DFT results

Compound  Space group  Functional  Result
tetragonal BaLa2Zn  P4/mmm, no. 123  r2SCAN  field gradient Vzz (Zn) 0.49 ×10²¹ V/m²; field gradient's asymmetry (Zn) 0.00; quadrupole coupling size (Zn) 1.46 MHz; highest NQR line (Zn) 0.438 MHz
tetragonal BaMgIrGa2  P4/mmm, no. 123  r2SCAN  field gradient Vzz (Ir) 5.97 ×10²¹ V/m²; field gradient's asymmetry (Ir) 0.00; quadrupole coupling size (Ir) 118 MHz; highest NQR line (Ir) 58.9 MHz
L10 PtHg  -  r2SCAN  field gradient Vzz (Pt) 11.8 ×10²¹ V/m²; field gradient's asymmetry (Pt) 0.00; field gradient Vzz (Hg) -12.3 ×10²¹ V/m²; field gradient's asymmetry (Hg) 0.00; quadrupole coupling size (Hg) 115 MHz; highest NQR line (Hg) 57.5 MHz
triclinic CsHg2AuCl8  P-1, no. 2  r2SCAN+rVV10  field gradient Vzz (Hg) -52.4 ×10²¹ V/m²; field gradient's asymmetry (Hg) 0.12